| crystal | symmetry | case | theory | remark | result |
|---|---|---|---|---|---|
| Ru2Al3 | I4/mmm | Pd_{Ru} center | r2SCAN meta-GGA | not checked against measurements | solution energy (against bulk Pd and bulk Ru) -0.31 eV |
| a Si dangling bond (backed by two Si and one O) near the interface of SiO2 on Si(001) (model 3) | - | 0.7 Å into the Si from interface 2, total charge 0, reaction: Si-H + H′2 → Si-H′ + HH′ | r2SCAN + transition-state theory with a kT/h prefactor | one path at one site in one model; the products have a lower arrangement; the same calculation in HSE06 missed its lab check | log10 of the zero-point-corrected reverse rate per second (at 125 °C) -3.4; log10 of the zero-point-corrected reverse rate per second (at 400 °C) 3.5 |
| reaction Ni(CH2CHCH2)2* + H* → Ni(CH2CHCH2)* + CH3CHCH2* on Ni-terminated δ-Ni2Si(100) (axes b < a < c) precovered with 7.6 H per nm² | - | surface cell area 1.05 nm² | harmonic transition-state theory on RPBE//rev-vdW-DF2 | the layer rearranges into a higher form than its reference, and a lower one may exist; may be too fast, as any rise to the separated fragments isn't counted | log10 of the forward rate constant in s⁻¹ (200 °C, per site at unit coverages) 4.7; log10 of the forward rate constant in s⁻¹ (300 °C, per site at unit coverages) 6.1; log10 of the forward rate constant in s⁻¹ (400 °C, per site at unit coverages) 7.0 |
| a single Ni adatom on Ir(100) | - | - | r2SCAN+rVV10 | functionals disagree on its spin | distance to the nearest Ir atom (at the easiest hop's saddle) 2.32 Å; height above the clean surface's outermost atom (at the easiest hop's saddle) 1.84 Å; Bader charge (at the easiest hop's saddle) 0.32 e; magnitude of its Hirshfeld spin moment (at the easiest hop's saddle) 1.02 μB |
| C on As's site with added H near the interface of Al2O3 on As-terminated In0.5Ga0.5As(001) | - | 3.8 Å deep in In0.5Ga0.5As, interface 1, top As-terminated In0.5Ga0.5As(001)/Al2O3 interface | HISS | one site in one model; not checked against measurements | binding energy (positive if bound) relative to a free H atom (charge -1 before and after) 2.35 eV; binding energy (positive if bound) relative to a free H atom (Fermi level at the VBM of In0.5Ga0.5As) 3.72 eV; binding energy (positive if bound) relative to a free H atom (Fermi level at mid-gap of In0.5Ga0.5As) 3.30 eV; binding energy (positive if bound) relative to a free H atom (Fermi level at the CBM of In0.5Ga0.5As) 2.88 eV |
| protolytic elimination of HBr from WBr3Cl2 + HCl to form WBr2Cl3 in the gas phase | - | - | ωB97X-D3(BJ) | - | W-Br distance (reacting bond in the first reactant) 2.44 Å; W-Br Mayer bond order (reacting bond in the first reactant) 1.11; Hirshfeld charge on the W in the first reactant 0.44 e; H-Cl distance (reacting bond in the second reactant) 1.28 Å; H-Cl Mayer bond order (reacting bond in the second reactant) 0.99 |
| the reaction CH3NC(CH3)N* → CH3CNCH3* + N* on Ni/Si-terminated NiSi(010) (axes b < a < c) | - | - | rev-vdW-DF2 | - | C-N distance in the transition state (breaking bond) 1.89 Å; magnitude of the transition state's imaginary frequency (rigid slab) 239 cm-1; net Bader charge on the adsorbate in the transition state -2.42 e; zero-point correction to the forward barrier -0.06 eV |
| NiSi2 | Fm-3m | fluorite, sheared on the (111) plane in the [11-2] direction, all other stresses relaxed to zero | r2SCAN meta-GGA | - | true shear stress (at 21% shear strain) 12.2 GPa; true shear stress (at 23.8% shear strain) 13.8 GPa; true shear stress (at 24.5% shear strain) 13.7 GPa; true shear stress (at 25.4% shear strain) 13.3 GPa; true shear stress (at 26.2% shear strain) 12.5 GPa; true shear stress (at 28% shear strain) 10.6 GPa |
| (OH + H)/Ge(100)-(2×1) (one pair per dimer, all OH on one side of the row) | - | Ru atom (in HO4Ru; bonded to 4 O) of reacted RuO4 (turned into HO4Ru (with H from the slab, on Ge)), surface coverage 0.78 nm⁻² | HSE06 ΔSCF on r2SCAN+rVV10 geometries | not checked against measurements; other products may be lower; less sure, as electrons probably drifted into a level that the hole pulls down; less sure for a transition metal in a compound | core-level Ru 3d5/2 binding-energy shift (relative to Ru bonded to 4 O in gaseous RuO4) -8.50 eV |
| SiBr4 adsorbed on Si(111)-(1×1)-H with monolayer H termination of the top Si atoms | - | 0.87 intact molecules per nm² | RPBE-D3//r2SCAN+rVV10 | not checked against measurements | adsorption energy (negative if bound) -0.37 eV |
| amorphous Al2O3 on bixbyite In2O3(001) | - | O atom (bonded to 1 Hf at 2.07 Å and 3 In at 2.15 to 2.41 Å; bonded to the added Hf; 2.4 Å into the bixbyite In2O3 from the interface) at Hf on In's site with added H (charge +2; 3.6 Å into the bixbyite In2O3 from the interface) in a stack | PBEsol ΔSCF on HSE06 geometries | atoms' shifts narrowly missed their lab check; one small model of the interface | core-level O 1s binding-energy shift (relative to the mean line inside the bixbyite In2O3 without the defect) 0.83 eV; initial-state part of the O 1s shift (relative to the mean line inside the bixbyite In2O3 without the defect) 0.70 eV; final-state (screening) part of the O 1s shift (relative to the mean line inside the bixbyite In2O3 without the defect) 0.13 eV |
| hydroxylated m-HfO2(-111) slab with 2.3 singly coordinated and 2.3 bridge-bonded OH groups per nm² of surface | - | C atom (in C3NiO3; bonded to O and Ni; one of 2 alike) of the adsorbed product of the step Ni(CO)4 → Ni(CO)3* + CO, surface coverage 0.76 nm⁻² | HSE06 ΔSCF on r2SCAN+rVV10 geometries | not checked against measurements; the product may have lower forms; less sure, as electrons probably drifted into a level that the hole pulls down | core-level C 1s binding-energy shift (relative to C bonded to O and Ni in gaseous Ni(CO)4) -1.55 eV |
| bare (101) surface of anatase TiO2 | - | C atom (bonded to H, N and C; one of 2 alike) of intact adsorbed pyrrole, surface coverage 0.86 nm⁻² | r2SCAN+rVV10 | - | bond length C-H 1.08 Å; bond length C-N 1.37 Å; bond length C-C 1.37 Å; height above the adsorbate-free surface's top heavy atom 2.5 Å |
| pristine Ta(110) | - | ordered monolayer of the phosphonic acid C11H23O3P (R-PO(OH)2 → RPO3H* + ½ H2, R = undec-10-enyl), molecules packed at 3.72 per nm², 2 to a cell | rev-vdW-DF2 | this kind of calculation missed its lab check | monolayer thickness (from the uncoated surface's top atom to the molecules', not counting H) 12.6 Å |
| Co/Mg(0001) (single adatom, B step, triangular microfacet) | - | - | DFT (PBEsol) | the same calculation in r2SCAN+rVV10 missed its lab check on barriers; the adatom is metastable, as it's lower once it enters or rearranges the surface | hopping barrier on the upper terrace 0.076 eV; hopping barrier along the step's foot 0.291 eV; barrier for descending the step by a hop, from its upper edge 0.610 eV; Ehrlich-Schwoebel barrier by a hop (descent saddle less terrace saddle) 0.534 eV |
| GaN | - | F_{N}-S_{N} complex, overall spin moment 0 μB when the defect charge is +3, 1 μB when it is +2, metastable arrangement when it is +3 | HSE06 hybrid DFT | one charge is never the lowest (negative U); the pair isn't bound at some charges; one vibration describes it poorly; such values missed their lab check | Huang Rhys factor (charge +3, from the geometry of charge +2) 51; effective phonon energy (charge +3, along the +3/+2 configuration coordinate) 27 meV; effective phonon energy (charge +2, along the +3/+2 configuration coordinate) 29 meV; emission width at 0 K (hole capture at charge +2) 0.48 eV |
| gas-phase ion-pair formation e⁻ + PtCl2(tmeda) → PtCl(tmeda)⁺ + Cl⁻ + e⁻ | - | tmeda: tetramethylethylenediamine | PBE0-D3(BJ)//ωB97X-D3(BJ) | not checked against measurements | thermochemical threshold energy at 0 K 6.35 eV |
| rutile SnO2 | - | In_{Sn}-In_{Sn} complex, charge +1, spin 3/2, about C1 symmetry, nucleus: Sn with 6 O at 2.01 to 2.16 Å, 5.17 Å from the atom with the most spin | PBEsol on HSE06 geometries | a lower, rearranged state exists; a state with opposed spins is lower; the ground state is unsure; not a gapped ground state in this method; the isotropic part lacks core polarization | isotropic ¹¹⁹Sn hyperfine coupling a 54.2 MHz; axial ¹¹⁹Sn hyperfine coupling b (A∥ = a + 2b) 1.33 MHz |
| adsorbed SiH3CH3 on Si-terminated NbSi2(10-12) carrying 6.5 pre-adsorbed Br per nm² | - | surface cell area 1.53 nm² | RPBE//rev-vdW-DF2 | the same calculation in rev-vdW-DF2 missed its lab check on clean surfaces; the surface itself rearranges; an adsorbed state may be short-lived | adsorption energy (negative if bound) 0.19 eV |
| amorphous Ga-Zn-O with Ga:Zn = 2:1 | - | O atom (bonded to 2 Ga and 1 Zn at 1.81 to 1.98 Å), melt-quench model no. 7, without defects | r2SCAN with semicore states | such values missed their lab check; a learned potential made the glass | quadrupole coupling C_Q of ¹⁷O 5.42 MHz |
| (In, Lu)-codoped AlN in the rocksalt structure (8.33% and 8.33% of cation sites, respectively) | - | no applied stress, one SQS realization with cell contents Al40In4Lu4N48 | HSE06 on r2SCAN+rVV10 geometries | not checked against measurements | highest filled level relative to the wurtzite phase's (aligned at the anions) 0.81 eV; lowest empty level relative to the wurtzite phase's (aligned at the anions) 0.77 eV |
| VN | P-6m2 | Mn diffusing by the vacancy mechanism, on the V sublattice, in a pair with one V vacancy | optB86b-vdW on r2SCAN geometries | the same calculation in r2SCAN missed its lab check | activation energy of diffusion at a fixed vacancy concentration 2.42 eV |
| c-BN | - | substitutional copper impurity at the boron site, charge 0, spin 1, about C2v symmetry, nucleus: B with 4 N at 1.53 to 1.57 Å, 2.65 Å from the atom with the most spin, mean of 4 alike | r2SCAN on HSE06 geometries | in a test radical the isotropic part was over 25% off the all-electron value | isotropic ¹¹B hyperfine coupling a -6.63 MHz; axial ¹¹B hyperfine coupling b (A∥ = a + 2b) 0.94 MHz |
| Ag/Ru(0001) (single adatom, B step, triangular microfacet) | - | - | transition-state theory on PBEsol | the same calculation in r2SCAN+rVV10 missed its lab check on barriers | rate per path of descending the step by a hop (25 °C) 420 s⁻¹; rate per path of descending the step by a hop (100 °C) 33000 s⁻¹; rate per path of descending the step by a hop (250 °C) 4.8e+06 s⁻¹; rate per path of descending the step by a hop (400 °C) 7.6e+07 s⁻¹ |
| gas-phase protolysis Sc(Me-amd)Cp2 + CH3OH → Sc(CH3O)Cp2 + HMe-amd | - | HMe-amd: N,N'-dimethylacetamidine, Me-amd: N,N'-dimethylacetamidinate | PBE0-D3(BJ)//ωB97X-D3(BJ) | the same calculation in ωB97M-V missed its lab check on activation energies; the saddle lies below the separated products | activation enthalpy at 298 K (from separated reactants, singlet path) -12.0 kJ/mol |
| bond scission in Al(CH3)2Cl* to give Al(CH3)Cl* and CH3* on Al-terminated Al3Ta(110) with a pre-existing Br adlayer of 7.2 atoms per nm² | - | surface cell area 1.4 nm² | harmonic transition-state theory on optB88-vdW//rev-vdW-DF2 | the same calculation in rev-vdW-DF2 missed its lab check on clean surfaces' barriers; the surface itself rearranges; the layer rearranges into a lower form than its reference; the barrier may be far too high, as the path may not begin at the reactant's lowest pose; counts from the reactant's rearranged layer; the top may be too high, as its layer is in a higher form than the reactant's; may include a further rebuilding of the surface; may be too fast, as any rise to the separated fragments isn't counted | log10 of the forward rate constant in s⁻¹ (200 °C) -2.0; log10 of the forward rate constant in s⁻¹ (300 °C) 0.5; log10 of the forward rate constant in s⁻¹ (400 °C) 2.2 |
| Cu_Ni at the CSL interface between NiAl(110) and bilayer graphene | - | one solute atom per 1.04 nm², matched at 9:20 surface cells, rotated by 30°, graphene strained by 0.8% and -1.2% | r2SCAN+rVV10 | the same calculation in r2SCAN missed its lab check; an idealized interface, with no sites tried inside the graphene | Rice-Wang change in the work of separation per solute atom (negative if embrittling) (solute on the NiAl fracture surface) 0.00 eV; change in the work of separation per area (solute on the NiAl fracture surface) 0.00 J/m² |
| TaN | P-6m2 | free-standing (10-10) slab, 3.05 nm thick,, asymmetric slab of 24 atomic layers, Ta-terminated top surface | RPBE on rescaled r2SCAN geometries | - | density of states at the Fermi level 0.174 states/(eV atom) |
| hydroxylated wurtzite ZnO(10-10), with 3.0 terminal OH, 3.0 bridging OH and 3.0 H2O per nm² | - | S atom (in C2H5S; bonded to C, and to Zn of the surface; accepting 2 H bonds from O) of reacted EtSH (split into C2H5S (on Zn) and H2O (with OH from the slab, with no bond to the surface)), coverage 0.75 per nm² | PBEsol ΔSCF on r2SCAN+rVV10 geometries | its lab check passed, but had no case like this; other products may be lower | core-level S 2p3/2 binding energy (from the vacuum level of the adsorbate-free surface, calibrated to one measured line) 166.29 eV |
| β2 phase of the otherwise clean GaAs(001)-(2×4) surface | - | reaction AsHC(CH3)3* → AsH* + H* + CH2C(CH3)2(g) (β-hydride elimination; the group's β H atom goes to a surface Ga atom that is two bonds from its site) at a threefold atom at the trench's edge and the dimer atom that it bears (Ga-AsHC(CH3)3 and As-H), 2.55 nm² surface cell | rev-vdW-DF2//r2SCAN+rVV10 | not checked against measurements; the reference surface relaxed to a lower form | reaction energy (to the separated products) 1.88 eV; reaction energy (to the adsorbed products, before desorption) 1.44 eV; desorption energy of the gaseous product 0.44 eV |
| RuSi | Pm-3m | stretched along [211], otherwise unconstrained | r2SCAN meta-GGA | past the first instability in r2SCAN | transverse strain (along [01-1], at 22.5% tensile strain) -6.3 %; transverse strain (along [01-1], at 25% tensile strain) -7.1 %; transverse strain (along [01-1], at 27.5% tensile strain) -7.8 % |
| O vacancy with added 2 H near the interface of SiO2 on the polar faces of 4H-SiC | - | 3.1 Å into a-SiO2 from interface 1, SiO2/4H-SiC(0001) (Si face) | r2SCAN meta-GGA | one site in one model; not checked against measurements | binding energy (positive if bound) relative to 2 free H atoms (charge +2 before and after) 6.27 eV; binding energy (positive if bound) relative to 2 free H atoms (Fermi level at the VBM of 4H-SiC) 6.27 eV |